compound & symmetry & case & theory & magnetization M [μB/atom] & experiment \\
\hline
nickel & - & started as fcc & DFT-r2SCAN & 0.7 & saturation moment per atom = 0.61 μB (fcc, 298 K) \\
τ-manganese aluminum & P4/mmm & - & DFT-r2SCAN & 1.3 & - \\
Fe2CoNi & Cm & at 2.5 GPa & DFT (LDA) & 1.8 & - \\
Fe₅Co₃ & Cmmm & -1.5% biaxial strain in the (001) plane & DFT-PBE & 2.2 & - \\